DFT results

DFT (PBEsol) gives monoclinic AgCuC2 (silver copper carbide) [C2/m] a C-site bond length averaged over the 2 nearest neighbours of 1.971 angstrom.